Relaxed structures from a DFT study of W on Ga's site near the interface of amorphous HfO2 on amorphous InGa3Zn2O8

They can include metastable forms and reference structures, such as a clean host or a free molecule. Learned potentials proposed many of the starting structures, and made any amorphous part.

A periodic cell (Ga29Hf40In10O160WZn20, charge -3), relaxed in r2SCAN:
260
Lattice="11 0 0 0 11 0 0 0 25.96" pbc="T T T"
Ga 0.864 4.829 0.271
O 0.679 1.356 0.418
O 4.633 5.482 0.542
O 3.417 7.892 0.644
O 4.024 10.963 0.626
O 0.677 8.267 0.788
W 2.298 9.389 0.886
Zn 4.715 1.851 1.008
O 10.409 5.987 0.961
In 9.717 2.421 1.173
O 7.474 9.999 1.21
Zn 7.18 0.88 1.642
O 1.899 5.602 1.682
O 7.153 5.92 1.728
Zn 7.002 8.071 1.81
In 9.746 10.042 1.776
O 6.227 2.658 2.047
Zn 5.714 4.543 2.043
O 1.431 10.536 2.063
Ga 1.435 1.442 2.191
O 3.192 2.1 2.24
O 0.56 3.155 2.276
Ga 0.646 6.95 2.256
O 8.95 7.876 2.352
Ga 4.248 9.88 2.519
O 9.123 4.043 2.585
Ga 8.898 5.903 2.551
In 3.57 6.703 2.617
Zn 2.575 3.912 2.693
O 8.774 1.388 2.858
O 1.965 8.195 2.894
O 5.677 0.143 2.953
O 5.182 8.113 2.961
O 4.246 4.828 3.346
Zn 7.721 2.968 3.498
O 10.702 6.091 3.587
Ga 10.944 4.197 3.773
Zn 4.182 1.286 3.877
Ga 1.498 9.881 3.978
O 1.082 0.97 4.11
O 3.356 10.466 4.073
O 10.453 9.785 4.185
O 8.256 6.215 4.349
Ga 6.751 10.785 4.403
O 1.708 4.139 4.498
In 9.184 8.104 4.527
In 9.997 0.914 4.674
Ga 5.658 7.949 4.75
O 7.166 9.019 4.665
O 3.143 6.574 4.875
O 6.732 3.624 4.961
O 10.108 3.116 5.055
O 3.71 2.56 5.222
Ga 3.342 4.718 5.205
O 8.046 0.666 5.367
Ga 7.301 5.238 5.522
O 5.546 0.399 5.704
O 5.902 6.43 5.676
O 1.565 9.142 5.688
In 1.957 1.591 5.975
Ga 2.691 7.802 6.103
Zn 5.315 3.029 6.18
O 4.511 8.574 6.233
O 9.626 8.105 6.563
O 10.934 0.533 6.689
Zn 10.979 9.486 6.74
Ga 10.515 3.607 6.783
Ga 4.567 10.331 6.833
O 4.2 4.588 6.905
Ga 7.119 0.642 6.999
O 10.593 5.396 7.121
O 2.996 0.152 7.306
O 1.237 3.066 7.265
O 7.969 5.205 7.263
Zn 5.619 7.168 7.399
O 6.414 2.265 7.567
Ga 9.155 6.661 7.605
O 2.074 7.387 7.777
O 9.416 2.6 7.873
O 5.988 10.406 8.072
O 8.451 10.832 8.061
Ga 9.984 0.859 8.309
Zn 0.96 5.861 8.303
O 7.395 7.598 8.275
In 7.746 3.602 8.665
O 0.439 9.813 8.707
Ga 4.21 4.664 8.8
Ga 2.218 10.387 8.813
O 4.575 6.662 8.935
Ga 7.53 9.375 8.861
Zn 1.723 2.668 9.017
Zn 5.418 1.635 9.142
O 3.766 2.857 9.172
O 10.224 6.886 9.257
Ga 2.888 7.41 9.469
O 3.526 9.226 9.476
O 6.031 4.582 9.626
O 2.394 5.448 9.64
O 1.943 0.791 9.952
Ga 10.768 8.666 10.017
O 7.152 2.037 10.098
O 9.927 1.077 10.218
In 6.374 6.629 10.15
O 8.99 9.283 10.212
O 6.415 8.916 10.424
O 8.856 4.164 10.531
O 1.415 7.865 10.642
O 4.838 0.636 10.655
Ga 9.558 5.88 10.713
Ga 4.807 9.834 10.734
O 1.144 3.123 10.797
Ga 8.248 0.894 11.027
Zn 0.531 0.415 11.185
In 3.338 1.975 11.167
O 8.137 6.854 11.248
Ga 1.863 4.796 11.41
Zn 7.189 3.47 11.523
O 3.559 4.004 11.716
O 0.004 5.333 11.704
Ga 7.941 8.791 11.704
In 10.238 3.072 11.944
O 5.122 6.697 11.854
O 0.137 9.61 11.915
O 7.632 10.655 12.244
O 4.467 9.327 12.431
O 8.287 2.064 12.543
Ga 4.764 5.07 12.488
Ga 1.157 8.049 12.517
O 2.876 0.955 12.931
O 0.026 1.294 12.902
O 2.127 6.342 12.851
O 6.242 4.115 12.992
Zn 5.688 8.027 13.207
O 1.357 3.768 13.352
O 10.6 7.407 13.431
O 7.574 8.256 13.412
Zn 10.352 10.395 13.476
Zn 3.423 10.214 13.665
O 9.747 4.13 13.794
Hf 0.245 5.499 13.85
Hf 7.419 0.796 14.074
Hf 1.629 2.003 14.065
O 2.115 8.612 14.105
O 4.289 5.235 14.346
Zn 8.941 7.48 14.517
O 5.742 1.99 14.687
Hf 3.166 6.889 14.703
O 8.891 10.645 14.752
Hf 5.683 3.978 15.019
O 4.903 7.918 14.978
O 0.432 10.627 15.106
O 8.51 2.107 15.349
O 6.083 10.579 15.268
O 1.652 5.641 15.361
O 3.114 2.497 15.485
O 3.245 10.604 15.548
O 7.282 5.029 15.575
O 10.056 5.923 15.602
O 0.524 2.037 15.772
Hf 9.093 4.077 15.761
Hf 9.955 0.793 16.109
Hf 4.605 0.964 16.095
O 7.947 7.851 16.137
Hf 1.558 9.399 16.16
Hf 6.158 8.828 16.404
O 2.701 7.618 16.613
O 10.982 8.054 16.719
O 5.393 3.886 17.013
O 10.942 4.034 16.994
Hf 1.849 2.929 17.142
Hf 0.663 6.148 17.057
O 5.476 7.139 17.541
O 10.072 10.335 17.527
O 5.952 1.164 17.59
O 8.429 4.21 17.686
Hf 9.123 8.444 17.728
Hf 6.836 5.572 17.773
O 3.487 1.801 17.87
O 9.522 1.767 17.9
O 7.466 9.639 17.892
O 4.922 9.665 17.903
O 2.11 10.057 17.909
O 2.168 4.766 17.992
Hf 3.686 8.02 18.425
O 1.04 1.75 18.58
O 8.24 6.78 18.638
Hf 5.277 2.799 18.785
Hf 10.053 3.578 18.864
O 10.748 5.686 18.872
O 1.65 7.451 18.968
Hf 6.381 10.89 19.183
Hf 10.051 0.356 19.278
Hf 2.647 0.456 19.32
O 6.036 4.732 19.375
O 10.139 8.366 19.517
O 3.822 6.395 19.655
O 6.913 2.048 19.77
Hf 1.776 5.555 19.899
O 4.614 0.888 19.964
O 3.237 9.367 20.069
O 8.32 10.751 20.092
O 8.839 4.455 20.207
O 0.757 10.722 20.194
O 0.699 3.845 20.323
O 4.142 3.389 20.374
Hf 9.462 6.426 20.409
O 9.825 2.026 20.491
Hf 0.975 8.697 20.479
O 6.094 9.67 20.874
O 2.33 1.566 21.137
Hf 4.743 5.25 21.165
O 0.411 6.735 21.237
O 8.025 7.597 21.237
Hf 7.664 3.153 21.284
Hf 0.531 2.262 21.564
O 2.639 5.498 21.708
Hf 8.017 9.541 21.756
O 6.668 4.815 21.894
Hf 4.346 8.973 21.85
O 10.173 9.405 21.876
Hf 4.209 1.97 21.962
O 5.275 7.104 21.983
O 2.298 8.355 22.108
O 9.166 5.642 22.396
O 6.249 2.054 22.459
O 4.204 10.916 22.458
O 4.277 3.896 22.836
Hf 7.282 6.558 22.898
O 8.728 2.792 22.968
O 0.458 3.442 23.148
Hf 1.638 6.68 23.058
O 0.398 0.855 23.283
O 7.155 8.576 23.414
O 8.533 10.746 23.39
Hf 10.508 10.096 23.664
Hf 9.623 4.408 23.939
O 0.374 8.211 23.913
O 3.122 1.68 23.973
O 4.304 8.887 23.979
O 5.893 5.814 24.332
O 3.174 6.208 24.251
Hf 7.144 2.128 24.392
O 0.357 5.768 24.508
Hf 3.986 10.854 24.514
O 6.045 0.235 24.693
Hf 1.242 2.169 24.688
O 8.62 6.423 24.679
Hf 4.148 4.326 24.789
O 7.956 3.91 25.038
Hf 7.417 9.803 25.12
O 2.076 10.182 25.145
Hf 4.71 7.286 25.177
O 5.396 2.811 25.314
O 9.429 9.246 25.269
Hf 10.278 7.385 25.389
O 2.309 3.783 25.505
O 10.628 3.517 25.569
Zn 7.207 5.502 25.838
O 8.266 1.31 25.878
O 6.359 8.168 25.879

A periodic cell (Ga29Hf40In10O160WZn20, charge -2, net moment 1 μB), relaxed in r2SCAN:
260
Lattice="11 0 0 0 11 0 0 0 25.96" pbc="T T T"
Ga 0.918 4.831 0.235
O 0.679 1.353 0.404
O 3.338 7.895 0.495
O 4.652 5.529 0.607
O 4.104 10.977 0.592
W 2.176 9.406 0.821
O 0.449 8.301 0.92
Zn 4.784 1.817 1.024
O 10.401 5.911 0.955
In 9.739 2.462 1.1
O 7.722 9.955 1.3
Zn 7.329 0.832 1.711
O 1.902 5.546 1.682
O 7.195 5.864 1.733
Zn 7.01 8.012 1.822
In 9.81 9.789 1.87
O 6.306 2.566 2.11
Zn 5.8 4.487 2.084
O 1.073 10.477 2.068
Ga 1.417 1.382 2.187
O 3.201 2.03 2.237
In 3.646 6.659 2.289
Ga 0.642 6.878 2.275
O 0.63 3.124 2.362
O 8.951 7.78 2.371
Ga 4.232 9.83 2.368
O 9.352 0.893 2.47
O 8.975 3.818 2.555
Ga 8.931 5.727 2.563
Zn 2.673 3.845 2.762
O 1.98 8.122 2.821
O 5.173 8.086 2.845
O 5.683 0.066 2.942
O 4.301 4.888 3.365
Zn 7.659 2.866 3.636
O 10.694 5.941 3.556
Zn 4.133 1.136 3.835
Ga 0.15 4.155 3.876
Ga 1.562 9.786 3.882
O 10.281 9.674 4.004
O 3.41 10.28 4.014
O 1.169 0.849 4.138
O 8.278 6.05 4.354
Ga 6.69 10.666 4.431
In 9.002 8.019 4.545
In 10.071 0.821 4.551
O 1.892 4.312 4.564
Ga 5.34 7.886 4.72
O 7.011 8.894 4.666
O 3.405 6.901 4.849
O 7.98 0.992 4.907
O 10.21 3.042 5.012
O 6.631 3.582 5.058
Ga 3.478 5.059 5.175
O 3.683 2.215 5.286
Ga 7.222 5.211 5.545
O 1.448 9.104 5.599
O 5.871 6.434 5.683
O 5.811 0.263 5.946
In 1.931 1.416 6.053
Zn 5.115 3.02 6.212
Ga 2.717 7.968 6.175
O 4.526 8.648 6.391
O 9.619 7.991 6.524
O 10.82 0.391 6.599
Ga 7.406 1.107 6.745
Zn 10.932 9.375 6.749
Ga 10.402 3.474 6.792
O 4.088 4.612 6.887
Ga 4.693 10.37 7.079
O 2.977 0.016 7.341
O 1.052 2.82 7.321
O 7.865 5.225 7.302
O 10.482 5.233 7.263
Zn 5.628 7.184 7.413
O 6.303 2.338 7.581
O 9.082 2.371 7.577
Ga 9.075 6.642 7.644
O 2.018 7.405 7.77
O 8.284 10.797 7.799
Ga 9.891 0.703 8.231
Zn 0.902 5.866 8.293
O 7.35 7.655 8.277
O 5.733 10.422 8.594
In 7.672 3.623 8.681
O 0.371 9.825 8.694
Ga 4.179 4.665 8.825
O 4.534 6.649 8.93
Ga 7.41 9.445 8.859
Ga 2.17 10.35 8.872
Zn 1.72 2.669 9.043
Zn 5.449 1.498 9.164
O 3.745 2.853 9.154
O 10.178 6.915 9.242
Ga 2.837 7.392 9.487
O 2.344 5.453 9.634
O 3.433 9.194 9.579
O 5.992 4.6 9.682
O 1.937 0.783 9.973
Ga 10.695 8.691 10.026
O 9.891 1.053 10.087
O 7.16 2.03 10.074
O 8.919 9.36 10.148
In 6.326 6.657 10.189
O 8.851 4.164 10.474
O 6.401 8.86 10.508
O 1.325 7.845 10.634
Ga 9.54 5.882 10.695
Ga 4.829 9.892 10.678
O 4.861 0.711 10.822
O 1.109 3.133 10.802
Ga 8.267 0.914 11.02
Zn 0.476 0.456 11.155
In 3.316 1.996 11.191
O 8.137 6.872 11.229
Ga 1.829 4.804 11.423
Zn 7.146 3.467 11.501
O 3.53 4.024 11.709
O 10.966 5.335 11.71
Ga 7.935 8.809 11.699
O 5.07 6.702 11.88
O 0.073 9.626 11.882
In 10.213 3.132 11.982
O 7.68 10.677 12.249
O 4.462 9.363 12.393
O 8.283 2.103 12.516
Ga 4.734 5.072 12.508
Ga 1.125 8.065 12.506
O 2.101 6.345 12.842
O 2.798 0.958 12.931
O 10.959 1.311 12.858
O 6.236 4.138 12.981
Zn 5.668 8.079 13.185
O 1.309 3.763 13.355
O 10.582 7.426 13.433
O 7.565 8.265 13.406
Zn 10.33 10.415 13.47
Zn 3.426 10.24 13.632
O 9.717 4.177 13.812
Hf 0.238 5.527 13.867
Hf 7.406 0.816 14.076
Hf 1.556 1.984 14.077
O 2.096 8.63 14.082
O 4.287 5.242 14.37
Zn 8.917 7.479 14.518
O 5.721 2.021 14.688
Hf 3.169 6.918 14.692
O 8.888 10.668 14.757
Hf 5.725 4.014 15.019
O 4.906 7.943 14.973
O 0.472 10.728 15.073
O 8.477 2.134 15.345
O 6.095 10.61 15.263
O 1.657 5.669 15.363
O 3.045 2.46 15.49
O 3.277 10.592 15.532
O 7.317 5.061 15.586
O 10.068 5.947 15.622
O 0.435 2.131 15.772
Hf 9.122 4.088 15.791
Hf 9.933 0.826 16.11
Hf 4.595 0.987 16.095
Hf 1.562 9.446 16.141
O 7.95 7.87 16.151
Hf 6.164 8.856 16.398
O 2.699 7.654 16.599
O 10.991 8.097 16.709
O 5.406 3.917 17.008
O 10.961 4.09 17.032
Hf 1.836 2.963 17.142
Hf 0.687 6.197 17.067
O 5.481 7.169 17.536
O 10.099 10.368 17.518
O 5.954 1.188 17.589
O 8.44 4.246 17.707
Hf 9.135 8.476 17.731
Hf 6.855 5.615 17.775
O 3.494 1.848 17.88
O 9.517 1.808 17.898
O 4.938 9.692 17.907
O 7.486 9.682 17.886
O 2.127 10.093 17.891
O 2.196 4.798 17.998
Hf 3.696 8.054 18.411
O 1.038 1.766 18.572
O 8.254 6.819 18.654
Hf 5.292 2.829 18.776
Hf 10.064 3.617 18.88
O 10.767 5.729 18.889
O 1.664 7.481 18.965
Hf 6.411 10.924 19.188
Hf 10.079 0.397 19.264
Hf 2.669 0.482 19.312
O 6.056 4.768 19.379
O 10.153 8.401 19.526
O 3.852 6.456 19.679
O 6.932 2.075 19.768
Hf 1.798 5.586 19.899
O 4.637 0.911 19.962
O 3.249 9.402 20.062
O 8.361 10.778 20.106
O 8.86 4.495 20.233
O 0.777 10.758 20.196
O 0.725 3.873 20.322
O 4.182 3.419 20.387
Hf 9.488 6.464 20.418
O 9.844 2.061 20.488
Hf 0.989 8.731 20.489
O 6.14 9.697 20.89
O 2.363 1.595 21.126
Hf 4.773 5.285 21.165
O 0.438 6.76 21.249
Hf 7.677 3.183 21.28
O 8.053 7.631 21.263
Hf 0.561 2.28 21.547
O 2.67 5.515 21.708
Hf 4.375 9.009 21.82
Hf 8.079 9.573 21.775
O 6.694 4.847 21.914
O 10.238 9.41 21.907
Hf 4.24 1.99 21.954
O 5.313 7.135 22.029
O 2.315 8.384 22.114
O 9.197 5.679 22.427
O 4.235 10.94 22.446
O 6.278 2.072 22.47
O 4.315 3.917 22.852
Hf 7.313 6.593 22.914
O 8.747 2.814 22.962
O 0.494 3.454 23.142
Hf 1.678 6.702 23.056
O 0.444 0.88 23.264
O 8.621 10.745 23.424
O 7.241 8.613 23.474
Hf 10.601 10.111 23.698
Hf 9.673 4.401 23.918
O 4.311 8.922 23.943
O 3.174 1.697 23.97
O 0.4 8.204 23.957
O 3.225 6.211 24.238
Hf 7.164 2.143 24.395
O 5.932 5.834 24.385
O 0.394 5.781 24.518
Hf 4.01 10.871 24.505
O 6.081 0.245 24.678
Hf 1.29 2.169 24.678
O 8.612 6.458 24.707
Hf 4.195 4.362 24.785
O 8.057 3.88 25.094
Hf 4.746 7.362 25.13
Hf 7.504 9.881 25.15
O 2.023 10.238 25.095
O 5.459 2.86 25.361
Hf 10.276 7.366 25.401
O 9.55 9.345 25.391
O 10.703 3.511 25.543
O 2.364 3.786 25.491
O 8.266 1.226 25.841
Zn 7.25 5.464 25.844
O 6.332 8.309 25.925

A periodic cell (Ga29Hf40In10O160WZn20, charge -2, net moment 1 μB), relaxed in r2SCAN:
260
Lattice="11 0 0 0 11 0 0 0 25.96" pbc="T T T"
Ga 0.897 4.84 0.21
O 0.684 1.353 0.382
O 4.635 5.555 0.628
O 3.359 7.942 0.602
W 2.046 9.357 0.735
O 3.941 10.522 0.696
O 10.366 5.902 0.935
O 0.294 8.31 0.909
Zn 4.861 2.073 1.065
In 9.752 2.462 1.104
O 7.695 9.947 1.292
Zn 7.373 0.86 1.7
O 1.869 5.557 1.658
O 7.218 5.857 1.724
Zn 7.056 7.968 1.792
In 9.777 9.786 1.886
O 1.063 10.464 2.015
Ga 1.446 1.357 2.145
O 6.413 2.659 2.11
O 3.249 2.007 2.153
Zn 5.812 4.555 2.167
Ga 0.591 6.876 2.241
In 3.59 6.661 2.345
Ga 4.562 9.839 2.308
O 0.677 3.1 2.353
O 8.95 7.773 2.403
O 9.35 0.901 2.481
O 9.079 3.832 2.617
Ga 8.939 5.731 2.578
Zn 2.653 3.828 2.747
O 1.927 8.126 2.774
O 5.199 8.095 2.815
O 5.789 0.153 2.954
O 4.271 4.879 3.373
O 10.697 5.951 3.562
Zn 7.729 2.869 3.673
O 3.428 10.234 3.711
Zn 4.103 1.103 3.8
Ga 0.118 4.142 3.843
Ga 1.557 9.767 3.823
O 10.325 9.666 4.015
O 1.226 0.822 4.102
O 8.273 6.052 4.365
O 1.875 4.3 4.547
Ga 6.771 10.707 4.465
In 10.118 0.816 4.55
In 9.027 8.012 4.562
Ga 5.382 7.92 4.717
O 7.041 8.918 4.659
O 3.393 6.908 4.821
O 8.038 1.029 4.95
O 10.242 3.019 5.022
O 6.623 3.6 5.036
Ga 3.444 5.061 5.177
O 3.688 2.167 5.263
Ga 7.211 5.219 5.556
O 1.544 9.192 5.583
O 5.863 6.452 5.675
O 5.845 0.285 5.952
In 1.929 1.411 6.058
Zn 5.117 2.998 6.184
Ga 2.742 7.982 6.164
O 4.542 8.683 6.356
O 9.679 7.989 6.524
O 10.863 0.4 6.592
Zn 10.992 9.377 6.726
Ga 7.452 1.141 6.781
Ga 10.418 3.473 6.799
O 4.083 4.595 6.864
Ga 4.724 10.395 7.089
O 1.072 2.827 7.323
O 7.866 5.242 7.302
O 10.485 5.233 7.262
O 3.008 0.041 7.351
Zn 5.649 7.21 7.409
O 6.315 2.364 7.577
O 9.097 2.366 7.587
Ga 9.088 6.653 7.645
O 2.02 7.428 7.75
O 8.322 10.8 7.795
Ga 9.934 0.687 8.243
Zn 0.903 5.881 8.291
O 7.373 7.681 8.253
O 5.765 10.445 8.593
In 7.684 3.642 8.691
O 0.376 9.853 8.685
Ga 4.186 4.671 8.808
O 4.541 6.661 8.903
Ga 7.43 9.461 8.86
Ga 2.186 10.368 8.877
Zn 1.73 2.68 9.05
O 3.754 2.86 9.147
Zn 5.458 1.522 9.166
O 10.19 6.927 9.238
Ga 2.847 7.406 9.474
O 2.352 5.467 9.621
O 3.455 9.206 9.56
O 5.988 4.61 9.674
O 1.945 0.793 9.984
Ga 10.703 8.71 10.025
O 9.906 1.064 10.098
O 7.17 2.042 10.075
In 6.328 6.662 10.184
O 8.924 9.379 10.151
O 8.853 4.175 10.484
O 6.403 8.862 10.5
O 1.341 7.868 10.625
Ga 9.545 5.894 10.693
Ga 4.837 9.899 10.683
O 4.871 0.718 10.819
O 1.116 3.146 10.807
Ga 8.272 0.914 11.018
Zn 0.489 0.469 11.175
In 3.332 2.008 11.191
O 8.142 6.887 11.223
Ga 1.833 4.823 11.415
Zn 7.157 3.47 11.517
O 3.53 4.038 11.705
O 10.972 5.353 11.709
Ga 7.934 8.815 11.698
O 5.072 6.71 11.874
O 0.077 9.635 11.882
In 10.219 3.131 11.979
O 7.667 10.681 12.247
O 4.454 9.371 12.394
O 8.285 2.099 12.522
Ga 4.74 5.08 12.502
Ga 1.128 8.077 12.502
O 2.098 6.362 12.841
O 2.821 0.981 12.943
O 10.978 1.318 12.887
O 6.227 4.13 12.994
Zn 5.66 8.085 13.183
O 1.314 3.786 13.363
O 10.583 7.442 13.44
O 7.555 8.271 13.404
Zn 10.318 10.414 13.469
Zn 3.417 10.247 13.634
O 9.713 4.182 13.808
Hf 0.227 5.539 13.862
Hf 7.4 0.821 14.072
Hf 1.582 2.015 14.078
O 2.097 8.638 14.087
O 4.27 5.248 14.36
Zn 8.914 7.503 14.513
O 5.721 2.018 14.697
Hf 3.158 6.921 14.69
O 8.866 10.668 14.759
Hf 5.684 4.008 15.026
O 4.896 7.944 14.973
O 0.422 10.67 15.091
O 8.486 2.137 15.342
O 6.076 10.609 15.271
O 1.642 5.679 15.361
O 3.073 2.499 15.499
O 3.245 10.615 15.535
O 7.278 5.059 15.591
O 10.049 5.953 15.62
O 0.483 2.072 15.79
Hf 9.089 4.103 15.776
Hf 9.928 0.817 16.109
Hf 4.588 0.984 16.096
O 7.937 7.873 16.146
Hf 1.554 9.436 16.144
Hf 6.15 8.852 16.396
O 2.693 7.651 16.605
O 10.978 8.091 16.725
O 5.388 3.914 17.024
O 10.94 4.069 17.011
Hf 0.661 6.186 17.06
Hf 1.831 2.954 17.152
O 5.466 7.164 17.541
O 10.059 10.362 17.528
O 5.937 1.183 17.6
O 8.421 4.242 17.702
Hf 9.116 8.469 17.732
Hf 6.829 5.603 17.779
O 3.478 1.832 17.888
O 9.509 1.8 17.899
O 4.916 9.688 17.908
O 7.46 9.665 17.897
O 2.105 10.087 17.903
O 2.168 4.795 18
Hf 3.681 8.048 18.415
O 1.028 1.772 18.6
O 8.229 6.812 18.657
Hf 5.27 2.819 18.784
Hf 10.044 3.611 18.869
O 10.743 5.722 18.883
O 1.647 7.479 18.971
Hf 6.381 10.907 19.188
Hf 10.048 0.389 19.271
Hf 2.644 0.474 19.321
O 6.037 4.756 19.391
O 10.131 8.396 19.531
O 3.829 6.435 19.671
O 6.906 2.068 19.775
Hf 1.773 5.584 19.899
O 4.612 0.898 19.985
O 3.232 9.392 20.073
O 8.325 10.774 20.105
O 8.836 4.488 20.227
O 0.75 10.753 20.202
O 0.702 3.875 20.32
O 4.16 3.402 20.397
Hf 9.46 6.46 20.415
O 9.814 2.059 20.485
Hf 0.968 8.726 20.483
O 6.102 9.692 20.895
O 2.345 1.577 21.155
Hf 4.746 5.272 21.158
O 0.413 6.759 21.247
Hf 7.654 3.182 21.273
O 8.028 7.631 21.267
Hf 0.537 2.276 21.535
O 2.649 5.516 21.712
Hf 4.35 8.989 21.836
Hf 8.037 9.579 21.777
O 6.662 4.836 21.925
O 10.19 9.427 21.908
Hf 4.223 1.97 21.968
O 5.285 7.124 22.013
O 2.29 8.384 22.117
O 9.166 5.673 22.418
O 6.256 2.048 22.481
O 4.21 10.916 22.502
O 4.276 3.9 22.856
Hf 7.273 6.594 22.907
O 8.723 2.805 22.953
O 0.47 3.46 23.123
Hf 1.651 6.703 23.052
O 0.398 0.896 23.255
O 8.547 10.778 23.415
O 7.184 8.621 23.464
Hf 10.568 10.116 23.692
Hf 9.648 4.393 23.901
O 0.359 8.197 23.934
O 3.166 1.67 24.025
O 4.28 8.892 23.966
O 3.186 6.237 24.269
Hf 7.168 2.128 24.386
O 5.884 5.837 24.385
O 0.356 5.776 24.495
Hf 3.964 10.833 24.536
Hf 1.271 2.173 24.657
O 8.557 6.432 24.693
O 5.987 0.26 24.8
Hf 4.17 4.388 24.773
O 1.931 10.22 25.011
O 8.04 3.858 25.088
Hf 7.469 9.883 25.144
Hf 4.718 7.356 25.193
O 5.459 2.9 25.346
O 9.482 9.315 25.318
Hf 10.218 7.352 25.362
O 10.685 3.509 25.531
O 2.342 3.799 25.467
O 8.27 1.205 25.821
Zn 7.207 5.425 25.836
O 6.34 8.284 25.922
